Computed values

dicalcium nitride (space group R-3m, no. 166) by r2SCAN+D3(BJ) -> electronic density of states near the Fermi level (within about 0.2 eV) 0.283 states/eV per atom, ⟨vF⟩ 4.882 10⁵ m/s
CuInO (space group Cmme, no. 67), at 6 GPa by PBEsol (remark: doubtful) -> electronic density of states near the Fermi level (within about 0.2 eV) 0.141 states/eV per atom
ZrHfN (space group Cmmm, no. 65) by PBEsol -> electronic density of states near the Fermi level (within about 0.2 eV) 0.468 states/eV per atom
AlAuN2 (space group R3m, no. 160) by LDA (VWN) -> electronic density of states near the Fermi level (within about 0.2 eV) 0.606 states/eV per atom, ⟨vF⟩ 2.823 10⁵ m/s
NiPdCo2Ge4 (space group Pm, no. 6), +1.5% biaxial strain in the (001) plane by PBE -> electronic density of states near the Fermi level (within about 0.2 eV) 0.460 states/eV per atom, strain energy per atom 3.970 meV per atom, direction-averaged in-plane stress σip (positive for tension) 2.973 GPa
Zr2Si3C2Ge3 (space group R3m) by PBE -> electronic density of states near the Fermi level (within about 0.2 eV) 0.607 states/eV per atom
CoNi3GeSi3 (space group Pm), +1% biaxial strain in the (010) plane by PBEsol -> electronic density of states near the Fermi level (within about 0.2 eV) 0.293 states/eV per atom, strain energy per atom 0.645 meV per atom, direction-averaged in-plane stress σip (positive for tension) 0.789 GPa
CrMnC2 (space group Amm2, no. 38) by PW91 -> electronic density of states near the Fermi level (within about 0.2 eV) 0.468 states/eV per atom, ⟨vF⟩ 3.659 10⁵ m/s
δ′-niobium nitride, -0.8% uniaxial strain along [1-100] by PBEsol -> electronic density of states near the Fermi level (within about 0.2 eV) 0.296 states/eV per atom, ⟨vF⟩ 4.257 10⁵ m/s, strain energy per atom 0.593 meV per atom, applied uniaxial stress (σ > 0 for tension) -2.559 GPa
9R Li (space group R-3m), +1% uniaxial strain along [0001] by PBEsol -> electronic density of states near the Fermi level (within about 0.2 eV) 0.495 states/eV per atom, ⟨vF⟩ 7.713 10⁵ m/s
NiPdCoFe (space group Pmmm, no. 47), +1.5% biaxial strain in the (100) plane by r2SCAN -> electronic density of states near the Fermi level (within about 0.2 eV) 0.458 states/eV per atom, near-EF spin polarization -40.57 %, largest atomic spin magnetic moment 3.125 Bohr magnetons
Re2SSeTe2 (space group P3m1) by TPSS -> electronic density of states near the Fermi level (within about 0.2 eV) 0.842 states/eV per atom
HfFePdSi2 (space group I-4m2) by r2SCAN -> electronic density of states near the Fermi level (within about 0.2 eV) 0.451 states/eV per atom
ScBN2 (space group P-6m2), on the lattice of AlBN2 by rev-vdW-DF2 -> electronic density of states near the Fermi level (within about 0.2 eV) 0.399 states/eV per atom, ⟨vF⟩ 2.593 10⁵ m/s
AuSbS2 (space group P4mm) by PBE+D3(BJ) -> electronic density of states near the Fermi level (within about 0.2 eV) 0.230 states/eV per atom, ⟨vF⟩ 10.47 10⁵ m/s
Ba2NiVO6 (space group P4/mmm) by LDA -> electronic density of states near the Fermi level (within about 0.2 eV) 0.460 states/eV per atom, near-EF spin polarization -35.48 %, largest atomic spin magnetic moment 0.258 Bohr magnetons